Calculated properties

triclinic Zn3CdO2SeS (space group No. 1) | r2SCAN+D3(BJ)-ATM (remark: doubtful: it includes the strain energy of another functional's geometry) | energy of mixing from Zn3CdO2S2 and Zn3CdO2Se2 in the C2 structure 4.032 meV/atom